First-principles data

## trigonal YAg2ScO4 in P-3m1, valence-band holes
HSE06 + spin-orbit coupling results
Seebeck coefficient at 600 K and a carrier concentration of 1e+18 cm⁻³: 834 μV/K
Seebeck coefficient at 600 K and a carrier concentration of 1e+19 cm⁻³: 635 μV/K
Seebeck coefficient at 600 K and a carrier concentration of 1e+20 cm⁻³: 437 μV/K
Seebeck coefficient at 600 K and a carrier concentration of 1e+21 cm⁻³: 239 μV/K

## orthorhombic BaMoON2 in C2221, electron transport
HSE06 + spin-orbit coupling results
Seebeck coefficient at 600 K and a carrier concentration of 1e+18 cm⁻³: -597 μV/K
Seebeck coefficient at 600 K and a carrier concentration of 1e+19 cm⁻³: -400 μV/K
Seebeck coefficient at 600 K and a carrier concentration of 1e+20 cm⁻³: -209 μV/K
Seebeck coefficient at 600 K and a carrier concentration of 1e+21 cm⁻³: -76 μV/K

## monoclinic Ba2CaSnTe4 in P2/m, electron transport
r2SCAN + spin-orbit coupling results
Seebeck coefficient at 600 K and a carrier concentration of 1e+18 cm⁻³: -591 μV/K
Seebeck coefficient at 600 K and a carrier concentration of 1e+19 cm⁻³: -394 μV/K
Seebeck coefficient at 600 K and a carrier concentration of 1e+20 cm⁻³: -205 μV/K
Seebeck coefficient at 600 K and a carrier concentration of 1e+21 cm⁻³: -71 μV/K

## monoclinic NaMgBO3 in C2/c, valence-band holes
HSE06 + spin-orbit coupling results
Seebeck coefficient at 600 K and a carrier concentration of 1e+18 cm⁻³: 724 μV/K
Seebeck coefficient at 600 K and a carrier concentration of 1e+19 cm⁻³: 526 μV/K
Seebeck coefficient at 600 K and a carrier concentration of 1e+20 cm⁻³: 330 μV/K
Seebeck coefficient at 600 K and a carrier concentration of 1e+21 cm⁻³: 150 μV/K

## rhombohedral Mg2InSbO6 in R3, electron transport
HSE06 + spin-orbit coupling results
Seebeck coefficient at 600 K and a carrier concentration of 1e+18 cm⁻³: -441 μV/K
Seebeck coefficient at 600 K and a carrier concentration of 1e+19 cm⁻³: -248 μV/K
Seebeck coefficient at 600 K and a carrier concentration of 1e+20 cm⁻³: -90 μV/K

## triclinic lanthanum(III) hypophosphite in P-1, electron transport
r2SCAN + spin-orbit coupling results
remark: The electrons are so heavy that they may hop rather than move in bands, which the calculation assumes
Seebeck coefficient at 600 K and a carrier concentration of 1e+18 cm⁻³: -866 μV/K
Seebeck coefficient at 600 K and a carrier concentration of 1e+19 cm⁻³: -668 μV/K
Seebeck coefficient at 600 K and a carrier concentration of 1e+20 cm⁻³: -469 μV/K
Seebeck coefficient at 600 K and a carrier concentration of 1e+21 cm⁻³: -268 μV/K

## sinhalite (MgAlBO4), electron transport
r2SCAN + spin-orbit coupling results
Seebeck coefficient at 600 K and a carrier concentration of 1e+18 cm⁻³: -486 μV/K
Seebeck coefficient at 600 K and a carrier concentration of 1e+19 cm⁻³: -291 μV/K
Seebeck coefficient at 600 K and a carrier concentration of 1e+20 cm⁻³: -119 μV/K

## tetragonal Ba3Lu2O6 in I4/mmm, electron transport
HSE06 + spin-orbit coupling results
Seebeck coefficient at 600 K and a carrier concentration of 1e+18 cm⁻³: -604 μV/K
Seebeck coefficient at 600 K and a carrier concentration of 1e+19 cm⁻³: -405 μV/K
Seebeck coefficient at 600 K and a carrier concentration of 1e+20 cm⁻³: -207 μV/K
Seebeck coefficient at 600 K and a carrier concentration of 1e+21 cm⁻³: -43 μV/K

## tetragonal MgIn2GeN4 in I-42m, electron transport
HSE06 + spin-orbit coupling results
Seebeck coefficient at 600 K and a carrier concentration of 1e+18 cm⁻³: -358 μV/K
Seebeck coefficient at 600 K and a carrier concentration of 1e+19 cm⁻³: -174 μV/K
Seebeck coefficient at 600 K and a carrier concentration of 1e+20 cm⁻³: -54 μV/K

## triclinic Ag2VO2(AsO4) in P-1, electron transport
HSE06 + spin-orbit coupling results
Seebeck coefficient at 600 K and a carrier concentration of 1e+18 cm⁻³: -752 μV/K
Seebeck coefficient at 600 K and a carrier concentration of 1e+19 cm⁻³: -554 μV/K
Seebeck coefficient at 600 K and a carrier concentration of 1e+20 cm⁻³: -355 μV/K
Seebeck coefficient at 600 K and a carrier concentration of 1e+21 cm⁻³: -154 μV/K

## tetragonal AgAlSiS4 in I-4, electron transport
r2SCAN + spin-orbit coupling results
Seebeck coefficient at 600 K and a carrier concentration of 1e+18 cm⁻³: -609 μV/K
Seebeck coefficient at 600 K and a carrier concentration of 1e+19 cm⁻³: -414 μV/K
Seebeck coefficient at 600 K and a carrier concentration of 1e+20 cm⁻³: -240 μV/K
Seebeck coefficient at 600 K and a carrier concentration of 1e+21 cm⁻³: -103 μV/K

## Sr2NF in Fd-3m, holes
r2SCAN + spin-orbit coupling results
remark: The holes are so heavy that they may hop rather than move in bands, which the calculation assumes
Seebeck coefficient at 600 K and a carrier concentration of 1e+18 cm⁻³: 914 μV/K
Seebeck coefficient at 600 K and a carrier concentration of 1e+19 cm⁻³: 715 μV/K
Seebeck coefficient at 600 K and a carrier concentration of 1e+20 cm⁻³: 517 μV/K
Seebeck coefficient at 600 K and a carrier concentration of 1e+21 cm⁻³: 322 μV/K

## monoclinic Rb2Bi2(SeO3)3F2 in Cm, valence-band holes
r2SCAN + spin-orbit coupling results
Seebeck coefficient at 600 K and a carrier concentration of 1e+18 cm⁻³: 716 μV/K
Seebeck coefficient at 600 K and a carrier concentration of 1e+19 cm⁻³: 518 μV/K
Seebeck coefficient at 600 K and a carrier concentration of 1e+20 cm⁻³: 320 μV/K
Seebeck coefficient at 600 K and a carrier concentration of 1e+21 cm⁻³: 119 μV/K

## HgZn3S4 in P-43m, electrons
r2SCAN + spin-orbit coupling results
Seebeck coefficient at 600 K and a carrier concentration of 1e+18 cm⁻³: -355 μV/K
Seebeck coefficient at 600 K and a carrier concentration of 1e+19 cm⁻³: -172 μV/K
Seebeck coefficient at 600 K and a carrier concentration of 1e+20 cm⁻³: -54 μV/K

## Ca4LaO(BO3)3 in Cm, electrons
HSE06 + spin-orbit coupling results
Seebeck coefficient at 600 K and a carrier concentration of 1e+18 cm⁻³: -583 μV/K
Seebeck coefficient at 600 K and a carrier concentration of 1e+19 cm⁻³: -388 μV/K
Seebeck coefficient at 600 K and a carrier concentration of 1e+20 cm⁻³: -212 μV/K
Seebeck coefficient at 600 K and a carrier concentration of 1e+21 cm⁻³: -66 μV/K

## trigonal BiPtSbO6 in P-31c, electron transport
HSE06 + spin-orbit coupling results
Seebeck coefficient at 600 K and a carrier concentration of 1e+18 cm⁻³: -701 μV/K
Seebeck coefficient at 600 K and a carrier concentration of 1e+19 cm⁻³: -503 μV/K
Seebeck coefficient at 600 K and a carrier concentration of 1e+20 cm⁻³: -307 μV/K
Seebeck coefficient at 600 K and a carrier concentration of 1e+21 cm⁻³: -122 μV/K

## monoclinic Cd3Se2S in Cc, electron transport
HSE06 + spin-orbit coupling results
Seebeck coefficient at 600 K and a carrier concentration of 1e+18 cm⁻³: -326 μV/K
Seebeck coefficient at 600 K and a carrier concentration of 1e+19 cm⁻³: -148 μV/K
Seebeck coefficient at 600 K and a carrier concentration of 1e+20 cm⁻³: -45 μV/K

## KNO2 in Cm, electrons
HSE06 + spin-orbit coupling results
remark: The electrons are so heavy that they may hop rather than move in bands, which the calculation assumes
Seebeck coefficient at 600 K and a carrier concentration of 1e+18 cm⁻³: -840 μV/K
Seebeck coefficient at 600 K and a carrier concentration of 1e+19 cm⁻³: -642 μV/K
Seebeck coefficient at 600 K and a carrier concentration of 1e+20 cm⁻³: -444 μV/K
Seebeck coefficient at 600 K and a carrier concentration of 1e+21 cm⁻³: -245 μV/K

## Cd(OH)Cl in P63mc, electrons
r2SCAN + spin-orbit coupling results
Seebeck coefficient at 600 K and a carrier concentration of 1e+18 cm⁻³: -440 μV/K
Seebeck coefficient at 600 K and a carrier concentration of 1e+19 cm⁻³: -247 μV/K
Seebeck coefficient at 600 K and a carrier concentration of 1e+20 cm⁻³: -87 μV/K

## rock salt thulium antimonide, electron transport
r2SCAN + spin-orbit coupling results
remark: The undoped crystal's own electrons and holes change the coefficient by 10 μV/K or more up to 10²⁰ per cm³ at 300 K, up to 10²¹ at 600 K and up to 10²¹ at 900 K, and the second set's often at heavier doping and lower temperature too. Those values hang on the overlap, and on giving electrons and holes the same relaxation time. r2SCAN can close a real gap. In the DFT code and without spin-orbit coupling, HSE06 gives these bands no gap
Seebeck coefficient at 600 K and a carrier concentration of 1e+18 cm⁻³: -13 μV/K
Seebeck coefficient at 600 K and a carrier concentration of 1e+19 cm⁻³: -13 μV/K
Seebeck coefficient at 600 K and a carrier concentration of 1e+20 cm⁻³: -14 μV/K
Seebeck coefficient at 600 K and a carrier concentration of 1e+21 cm⁻³: -19 μV/K

## tetragonal Ba2Y2O5 in P4/mmm, valence-band holes
HSE06 + spin-orbit coupling results
Seebeck coefficient at 600 K and a carrier concentration of 1e+18 cm⁻³: 692 μV/K
Seebeck coefficient at 600 K and a carrier concentration of 1e+19 cm⁻³: 494 μV/K
Seebeck coefficient at 600 K and a carrier concentration of 1e+20 cm⁻³: 301 μV/K
Seebeck coefficient at 600 K and a carrier concentration of 1e+21 cm⁻³: 155 μV/K

## HfZrO4 in Cmmm, electrons
HSE06 + spin-orbit coupling results
Seebeck coefficient at 600 K and a carrier concentration of 1e+18 cm⁻³: -698 μV/K
Seebeck coefficient at 600 K and a carrier concentration of 1e+19 cm⁻³: -500 μV/K
Seebeck coefficient at 600 K and a carrier concentration of 1e+20 cm⁻³: -306 μV/K
Seebeck coefficient at 600 K and a carrier concentration of 1e+21 cm⁻³: -136 μV/K

## delafossite cuprous aluminate in R-3m, valence-band holes
r2SCAN + spin-orbit coupling results
Seebeck coefficient at 600 K and a carrier concentration of 1e+18 cm⁻³: 877 μV/K
Seebeck coefficient at 600 K and a carrier concentration of 1e+19 cm⁻³: 679 μV/K
Seebeck coefficient at 600 K and a carrier concentration of 1e+20 cm⁻³: 480 μV/K
Seebeck coefficient at 600 K and a carrier concentration of 1e+21 cm⁻³: 281 μV/K

## tetragonal Hg4CdTeSe4 in I-4m2, electron transport
r2SCAN + spin-orbit coupling results
remark: The undoped crystal's own electrons and holes change the coefficient by 10 μV/K or more up to 10¹⁸ per cm³ at 300 K, up to 10¹⁹ at 600 K and up to 10¹⁹ at 900 K, and the second set's often at heavier doping and lower temperature too. Those values hang on the gap, and on giving electrons and holes the same relaxation time. r2SCAN can close a real gap
Seebeck coefficient at 600 K and a carrier concentration of 1e+18 cm⁻³: -72 μV/K
Seebeck coefficient at 600 K and a carrier concentration of 1e+19 cm⁻³: -88 μV/K
Seebeck coefficient at 600 K and a carrier concentration of 1e+20 cm⁻³: -44 μV/K

## orthorhombic CsTaB2O6 in Pmn21, electron transport
r2SCAN + spin-orbit coupling results
Seebeck coefficient at 600 K and a carrier concentration of 1e+18 cm⁻³: -596 μV/K
Seebeck coefficient at 600 K and a carrier concentration of 1e+19 cm⁻³: -400 μV/K
Seebeck coefficient at 600 K and a carrier concentration of 1e+20 cm⁻³: -219 μV/K
Seebeck coefficient at 600 K and a carrier concentration of 1e+21 cm⁻³: -79 μV/K

## Y4MgSe7 in Cm, electrons
HSE06 + spin-orbit coupling results
Seebeck coefficient at 600 K and a carrier concentration of 1e+18 cm⁻³: -532 μV/K
Seebeck coefficient at 600 K and a carrier concentration of 1e+19 cm⁻³: -335 μV/K
Seebeck coefficient at 600 K and a carrier concentration of 1e+20 cm⁻³: -148 μV/K

## tetragonal silver hexafluorotantalate in P42/mcm, electron transport
HSE06 + spin-orbit coupling results
remark: The electrons are so heavy that they may hop rather than move in bands, which the calculation assumes
Seebeck coefficient at 600 K and a carrier concentration of 1e+18 cm⁻³: -792 μV/K
Seebeck coefficient at 600 K and a carrier concentration of 1e+19 cm⁻³: -594 μV/K
Seebeck coefficient at 600 K and a carrier concentration of 1e+20 cm⁻³: -397 μV/K
Seebeck coefficient at 600 K and a carrier concentration of 1e+21 cm⁻³: -209 μV/K

## HfPN3 in C2/c, holes
r2SCAN + spin-orbit coupling results
Seebeck coefficient at 600 K and a carrier concentration of 1e+18 cm⁻³: 661 μV/K
Seebeck coefficient at 600 K and a carrier concentration of 1e+19 cm⁻³: 463 μV/K
Seebeck coefficient at 600 K and a carrier concentration of 1e+20 cm⁻³: 270 μV/K
Seebeck coefficient at 600 K and a carrier concentration of 1e+21 cm⁻³: 114 μV/K

## CdZnO2 in Pna21, holes
HSE06 + spin-orbit coupling results
Seebeck coefficient at 600 K and a carrier concentration of 1e+18 cm⁻³: 730 μV/K
Seebeck coefficient at 600 K and a carrier concentration of 1e+19 cm⁻³: 532 μV/K
Seebeck coefficient at 600 K and a carrier concentration of 1e+20 cm⁻³: 336 μV/K
Seebeck coefficient at 600 K and a carrier concentration of 1e+21 cm⁻³: 161 μV/K

## triclinic Ba2UO2(PO4)2 in P-1, valence-band holes
HSE06 + spin-orbit coupling results
remark: The holes are so heavy that they may hop rather than move in bands, which the calculation assumes
Seebeck coefficient at 600 K and a carrier concentration of 1e+18 cm⁻³: 739 μV/K
Seebeck coefficient at 600 K and a carrier concentration of 1e+19 cm⁻³: 541 μV/K
Seebeck coefficient at 600 K and a carrier concentration of 1e+20 cm⁻³: 342 μV/K
Seebeck coefficient at 600 K and a carrier concentration of 1e+21 cm⁻³: 145 μV/K

## Sr2Ca2As2O in I4/mmm, holes
r2SCAN + spin-orbit coupling results
Seebeck coefficient at 600 K and a carrier concentration of 1e+18 cm⁻³: 594 μV/K
Seebeck coefficient at 600 K and a carrier concentration of 1e+19 cm⁻³: 396 μV/K
Seebeck coefficient at 600 K and a carrier concentration of 1e+20 cm⁻³: 210 μV/K
Seebeck coefficient at 600 K and a carrier concentration of 1e+21 cm⁻³: 77 μV/K

## GaAl2N3 in Cc, electrons
r2SCAN + spin-orbit coupling results
Seebeck coefficient at 600 K and a carrier concentration of 1e+18 cm⁻³: -530 μV/K
Seebeck coefficient at 600 K and a carrier concentration of 1e+19 cm⁻³: -339 μV/K
Seebeck coefficient at 600 K and a carrier concentration of 1e+20 cm⁻³: -177 μV/K
Seebeck coefficient at 600 K and a carrier concentration of 1e+21 cm⁻³: -58 μV/K